We ran r2SCAN on HSE06 geometries on a Hᵢ center in c-silicon (charge 0, spin 1/2, about D3d symmetry, nucleus: Si with 1 H at 1.62 Å and 3 Si at 2.32 Å, with the most spin, mean of 2 alike) (remark: this charge is never the stable one; probably depends on the cell's size) and found that its atomic spin population (Voronoi partitioning) is 0.157 electrons.